DFT results

MACE-MPA-0 (machine-learned potential) run on Sn3Sr2BaO9 in P-3m1, trigonal finished: Voigt–Reuss–Hill shear modulus = 80.03 GPa, E_Hill = 200.9 GPa, elastic stiffness coefficient c11 = 242.6 GPa, elastic stiffness coefficient c12 = 85.43 GPa, elastic stiffness coefficient c13 = 83.14 GPa, elastic stiffness coefficient c33 = 240.9 GPa
MACE-MPA-0+D3(BJ) (machine-learned potential) run on ordered W0.5Mo0.5Se1.5S0.5 in P3m1, trigonal finished: Voigt–Reuss–Hill shear modulus = 35.47 GPa, E_Hill = 87.78 GPa, energy of mixing ΔE_mix (reference states: WMoSe4 and WMoS4, both in space group P-6m2) = 19.15 meV per atom, ν (Hill average) = 0.237
PET-OMAD-S (machine-learned potential) run on ordered Ga0.5Al0.5Sb0.75P0.25 in P3m1, trigonal finished: Voigt–Reuss–Hill shear modulus = 28.63 GPa, E_Hill = 73.26 GPa, elastic stiffness coefficient c11 = 95.20 GPa, elastic stiffness coefficient c12 = 39.81 GPa, elastic stiffness coefficient c13 = 28.13 GPa, elastic stiffness coefficient c33 = 115.7 GPa
MACE-MPA-0 (machine-learned potential) run on AlScO3 in R3c, rhombohedral finished: Voigt–Reuss–Hill shear modulus = 102.8 GPa, E_Hill = 259.0 GPa, elastic stiffness coefficient c11 = 367.6 GPa, elastic stiffness coefficient c12 = 159.9 GPa, elastic stiffness coefficient c13 = 91.52 GPa, elastic stiffness coefficient c33 = 249.0 GPa [experiment: AlScO3 (perovskite, Pnma): shear modulus 140 GPa (isotropic aggregate)]
PBE run on CoVSi in F-43m, cubic finished: Voigt–Reuss–Hill shear modulus = 105.1 GPa, E_Hill = 266.7 GPa, elastic stiffness coefficient c11 = 319.6 GPa, elastic stiffness coefficient c12 = 129.0 GPa
MACE-MPA-0 (machine-learned potential) run on ordered CuIn0.5Ga0.5O2 in P-3m1, trigonal finished: Voigt–Reuss–Hill shear modulus = 43.81 GPa, E_Hill = 118.1 GPa, elastic stiffness coefficient c11 = 176.9 GPa, elastic stiffness coefficient c12 = 83.61 GPa, elastic stiffness coefficient c13 = 87.24 GPa, elastic stiffness coefficient c33 = 336.9 GPa
PET-OMat-S (machine-learned potential) run on ordered Zn0.75Cd0.25Te in P-43m, cubic finished: Voigt–Reuss–Hill shear modulus = 18.26 GPa, E_Hill = 47.70 GPa, energy of mixing ΔE_mix (reference states: CdTe and ZnTe, both in space group F-43m) = 8.608 meV per atom, ν (Hill average) = 0.306, longitudinal wave speed cL in a polycrystal = 3.463 km/s, aggregate shear-wave velocity VS = 1.830 km/s
SevenNet-l3i5 (machine-learned potential) run on ordered Hg0.2Zn0.8Se0.8Te0.2 in Imm2, orthorhombic finished: Voigt–Reuss–Hill shear modulus = 18.53 GPa, E_Hill = 49.57 GPa, ν (Hill average) = 0.338, longitudinal wave speed cL in a polycrystal = 3.624 km/s, aggregate shear-wave velocity VS = 1.795 km/s, elastic Debye temperature θD = 202.1 K
PET-OMAD-S (machine-learned potential) run on Al7AsSb6 in R3m, rhombohedral finished: Voigt–Reuss–Hill shear modulus = 29.47 GPa, E_Hill = 74.48 GPa, elastic stiffness coefficient c11 = 97.30 GPa, elastic stiffness coefficient c12 = 32.32 GPa, elastic stiffness coefficient c13 = 27.70 GPa, elastic stiffness coefficient c33 = 103.1 GPa
SevenNet-0 (machine-learned potential) run on Ga6P3As2Sb in P3m1, trigonal finished: Voigt–Reuss–Hill shear modulus = 25.06 GPa, E_Hill = 66.18 GPa, elastic stiffness coefficient c11 = 96.30 GPa, elastic stiffness coefficient c12 = 43.98 GPa, elastic stiffness coefficient c13 = 40.97 GPa, elastic stiffness coefficient c33 = 108.9 GPa
GFN1-xTB (tight binding) run on ordered Si0.5Sn0.25Ge0.25 in P-4m2, tetragonal finished: Voigt–Reuss–Hill shear modulus = 29.39 GPa, E_Hill = 77.86 GPa, energy of mixing ΔE_mix (reference states: SiSn and SiGe, both in space group F-43m) = -130.0 meV per atom, ν (Hill average) = 0.325, longitudinal wave speed cL in a polycrystal = 5.242 km/s, aggregate shear-wave velocity VS = 2.671 km/s
SevenNet-0 (machine-learned potential) run on Nb2YLaO8 in C2, monoclinic finished: Voigt–Reuss–Hill shear modulus = 37.48 GPa, E_Hill = 100.8 GPa, highest Γ-point phonon frequency of the simulation cell = 767.1 cm⁻¹, ν (Hill average) = 0.345, longitudinal wave speed cL in a polycrystal = 5.361 km/s, aggregate shear-wave velocity VS = 2.605 km/s
PET-OMAD-S (machine-learned potential) run on TaSi5C6 in P3m1, trigonal finished: Voigt–Reuss–Hill shear modulus = 105.4 GPa, E_Hill = 270.7 GPa, elastic stiffness coefficient c11 = 418.4 GPa, elastic stiffness coefficient c12 = 101.9 GPa, elastic stiffness coefficient c13 = 93.79 GPa, elastic stiffness coefficient c33 = 465.5 GPa
PET-OMat-S (machine-learned potential) run on Mg6SiSnGe in Imm2, orthorhombic finished: Voigt–Reuss–Hill shear modulus = 32.64 GPa, E_Hill = 77.85 GPa, highest Γ-point phonon frequency of the simulation cell = 285.6 cm⁻¹, energy of mixing ΔE_mix (reference states: Mg6SiGe2 and Mg6SiSn2, both in space group Immm) = 7.038 meV per atom, ν (Hill average) = 0.193, longitudinal wave speed cL in a polycrystal = 5.430 km/s
PBE+D3(BJ) run on P2Se3 in C2/m finished: Voigt–Reuss–Hill shear modulus = 26.94 GPa, E_Hill = 62.51 GPa
PET-MAD-S 1.6 (machine-learned potential) run on ordered Ta2Mo0.5W0.5CN2 in Cm, monoclinic finished: Voigt–Reuss–Hill shear modulus = 147.8 GPa, E_Hill = 378.5 GPa, highest Γ-point phonon frequency of the simulation cell = 734.1 cm⁻¹, energy of mixing ΔE_mix (reference states: Ta2WCN2 and Ta2MoCN2, both in space group Pm) = -2.279 meV per atom, ν (Hill average) = 0.280, longitudinal wave speed cL in a polycrystal = 6.057 km/s
MACE-MPA-0 (machine-learned potential) run on RuMo2W3 in Amm2, orthorhombic finished: Voigt–Reuss–Hill shear modulus = 96.40 GPa, E_Hill = 260.1 GPa, highest Γ-point phonon frequency of the simulation cell = 190.0 cm⁻¹, ν (Hill average) = 0.349, longitudinal wave speed cL in a polycrystal = 5.253 km/s, aggregate shear-wave velocity VS = 2.530 km/s
MACE-MPA-0 (machine-learned potential) run on GaNi2As in Pmn21, orthorhombic finished: Voigt–Reuss–Hill shear modulus = 42.89 GPa, E_Hill = 114.0 GPa
PBE run on ZnMgGeO4 in C2/m, monoclinic finished: Voigt–Reuss–Hill shear modulus = 31.66 GPa, E_Hill = 86.79 GPa, ν (Hill average) = 0.370
r²SCAN run on HgCd2S3 in P3m1, trigonal finished: Voigt–Reuss–Hill shear modulus = 16.21 GPa, E_Hill = 44.61 GPa, elastic stiffness coefficient c11 = 87.66 GPa, elastic stiffness coefficient c12 = 49.09 GPa, elastic stiffness coefficient c13 = 43.36 GPa, elastic stiffness coefficient c33 = 92.52 GPa
SevenNet-l3i5+D3(BJ) (machine-learned potential) run on InGaAl2O6 in R3 finished: Voigt–Reuss–Hill shear modulus = 103.7 GPa, E_Hill = 265.3 GPa, highest Γ-point phonon frequency of the simulation cell = 698.9 cm⁻¹, energy of mixing ΔE_mix (reference states: GaAlO3 and InAlO3, both in space group R3c) = 16.11 meV per atom, ν (Hill average) = 0.279, longitudinal wave speed cL in a polycrystal = 7.734 km/s
PET-OMAD-S (machine-learned potential) run on Al8Sb7As in Fmm2 finished: Voigt–Reuss–Hill shear modulus = 29.68 GPa, E_Hill = 75.04 GPa, highest Γ-point phonon frequency of the simulation cell = 339.7 cm⁻¹, ν (Hill average) = 0.264, hardness (Vickers, empirical estimate) = 4.481 GPa, longitudinal wave speed cL in a polycrystal = 4.698 km/s
PET-OMat-S (machine-learned potential) run on ordered Ta1.5Nb1.5C2N in C2, monoclinic finished: Voigt–Reuss–Hill shear modulus = 144.6 GPa, E_Hill = 369.1 GPa, highest Γ-point phonon frequency of the simulation cell = 750.9 cm⁻¹, energy of mixing ΔE_mix (reference states: TaNbN2 and TaNbC2, both in space group C2) = -27.53 meV per atom, ν (Hill average) = 0.276, longitudinal wave speed cL in a polycrystal = 6.740 km/s
LDA run on TiCdCl6 in C2, monoclinic finished: Voigt–Reuss–Hill shear modulus = 7.67 GPa, E_Hill = 20.01 GPa, ν (Hill average) = 0.304